First-principles data

DFT-r2SCAN predicts that HgCo2RhSc4 in R-3m (ε_biax = +2.4% in the (0001) plane) has a near-Fermi-level density of states (DOS, window half-width ≈ 0.2 eV) of 0.635 states/eV per atom, a degree of spin polarisation around E_F of -8.24 % and a largest single-site spin moment (m_max) of 1.680 μB.
AM05 predicts that CdPb2SeTe2 in I4/mmm has a near-Fermi-level density of states (DOS, window half-width ≈ 0.2 eV) of 0.124 states/eV per atom.
DFT-HSE06 predicts that HfZn3Ga3 in R-3m (-0.5% biaxial strain in the (0001) plane) has a near-Fermi-level density of states (DOS, window half-width ≈ 0.2 eV) of 0.217 states/eV per atom, a strain energy per atom of 0.592 meV/atom and an average in-plane stress (σ_xx + σ_yy)/2 (tensile > 0) of -1.123 GPa.
DFT-PBEsol predicts that Ni2PdZrSi4 in Pm has a near-Fermi-level density of states (DOS, window half-width ≈ 0.2 eV) of 0.409 states/eV per atom.
DFT-r2SCAN predicts that L12 Cu3Au has a near-Fermi-level density of states (DOS, window half-width ≈ 0.2 eV) of 0.287 states/eV per atom and a mean carrier speed at the Fermi energy of 9.060 10⁵ m/s.
WC gives Al2SnCo in Cmcm a near-Fermi-level density of states (DOS, window half-width ≈ 0.2 eV) of 0.439 states/eV per atom.
OFR2 gives CuAuSb in F-43m a near-Fermi-level density of states (DOS, window half-width ≈ 0.2 eV) of 0.338 states/eV per atom and a mean carrier speed at the Fermi energy of 9.367 10⁵ m/s.
DFT-r2SCAN gives Co2Pd2Ni3 in Cm (+3% shear strain between [010] and [100]) a near-Fermi-level density of states (DOS, window half-width ≈ 0.2 eV) of 0.883 states/eV per atom, a degree of spin polarisation around E_F of -72.59 % and a largest single-site spin moment (m_max) of 2.071 μB.
BLYP predicts that CaGe2P2 in R-3m (ε_biax = +1.6% in the (0001) plane) has a near-Fermi-level density of states (DOS, window half-width ≈ 0.2 eV) of 0.055 states/eV per atom.
DFT (LDA) predicts that AlCo4Mn2Ge in P4/mmm (uniaxial strain ε = +1.5% along [001]) has a near-Fermi-level density of states (DOS, window half-width ≈ 0.2 eV) of 0.427 states/eV per atom, a degree of spin polarisation around E_F of 92.65 % and a largest single-site spin moment (m_max) of 2.734 μB.
HSE12s predicts that In4CuCo2 in C2/m has a near-Fermi-level density of states (DOS, window half-width ≈ 0.2 eV) of 0.335 states/eV per atom, a degree of spin polarisation around E_F of -15.39 % and a largest single-site spin moment (m_max) of 1.954 μB.
DFT-PBEsol predicts that Zn4NiPt5 in P4/mmm has a near-Fermi-level density of states (DOS, window half-width ≈ 0.2 eV) of 0.583 states/eV per atom, a degree of spin polarisation around E_F of -39.24 % and a largest single-site spin moment (m_max) of 0.636 μB.
DFT-r2SCAN gives AlLaO in P4/nmm (under biaxial strain of +2% in the (001) plane, other dimensions fixed) a near-Fermi-level density of states (DOS, window half-width ≈ 0.2 eV) of 0.492 states/eV per atom, a strain energy per atom of 7.023 meV/atom and an average in-plane stress (σ_xx + σ_yy)/2 (tensile > 0) of 2.505 GPa.
DFT-HSE06 gives Pd4NiCuSn2 in Pmmm a near-Fermi-level density of states (DOS, window half-width ≈ 0.2 eV) of 0.299 states/eV per atom.
DFT-PBEsol gives NiPt2Fe3Mn2 in Pmm2 (at 3 GPa) (remark: not the ground state; doubtful: it relaxed to a cell whose proportions differ from the given one's by over 8%) a near-Fermi-level density of states (DOS, window half-width ≈ 0.2 eV) of 1.037 states/eV per atom, a degree of spin polarisation around E_F of 17.75 % and a largest single-site spin moment (m_max) of 2.187 μB.
rev-vdW-DF2 gives 1T-VTe2 in P-3m1 (+1% uniaxial strain along [0001], other dimensions held) a near-Fermi-level density of states (DOS, window half-width ≈ 0.2 eV) of 0.739 states/eV per atom, a mean carrier speed at the Fermi energy of 2.818 10⁵ m/s, a degree of spin polarisation around E_F of 7.29 %, a largest single-site spin moment (m_max) of 0.807 μB, a uniaxial magnetocrystalline anisotropy constant K_u (positive for easy axis) of -1.340 MJ/m³ and an element-resolved orbital moment for the most magnetic element of -0.011 μB.
rev-vdW-DF2 gives rhodium dioxide (RhO2) in R-3m a near-Fermi-level density of states (DOS, window half-width ≈ 0.2 eV) of 0.955 states/eV per atom and a mean carrier speed at the Fermi energy of 2.024 10⁵ m/s.
DFT-HSE06 gives SnPt2Np2 in P4/mbm a near-Fermi-level density of states (DOS, window half-width ≈ 0.2 eV) of 0.416 states/eV per atom, a degree of spin polarisation around E_F of 11.40 % and a largest single-site spin moment (m_max) of 3.565 μB.
DFT-PBEsol gives TaAgCu in P4/nmm (-1.5% uniaxial strain along [100], other dimensions held) a near-Fermi-level density of states (DOS, window half-width ≈ 0.2 eV) of 0.414 states/eV per atom, a strain energy per atom of 3.337 meV/atom and a uniaxial stress (+ tensile, − compressive) of -4.490 GPa.
DFT (LDA) predicts that iridium trioxide (IrO3) in R-3c (under biaxial strain of +2% in the (11-20) plane, other dimensions fixed) has a near-Fermi-level density of states (DOS, window half-width ≈ 0.2 eV) of 0.529 states/eV per atom.
TASK gives Sn2Cu3Pd4 in C2/m a near-Fermi-level density of states (DOS, window half-width ≈ 0.2 eV) of 0.248 states/eV per atom.
r2SCAN-L predicts that SnV2 in I4/mmm has a near-Fermi-level density of states (DOS, window half-width ≈ 0.2 eV) of 0.682 states/eV per atom and a mean carrier speed at the Fermi energy of 3.149 10⁵ m/s.
MS1 predicts that In3Ru2Mn in P4/mmm has a near-Fermi-level density of states (DOS, window half-width ≈ 0.2 eV) of 0.414 states/eV per atom, a degree of spin polarisation around E_F of -23.95 % and a largest single-site spin moment (m_max) of 3.474 μB.
OFR2 gives Cu2Fe3Ir3 in Cmmm a near-Fermi-level density of states (DOS, window half-width ≈ 0.2 eV) of 0.876 states/eV per atom, a degree of spin polarisation around E_F of 10.53 % and a largest single-site spin moment (m_max) of 2.660 μB.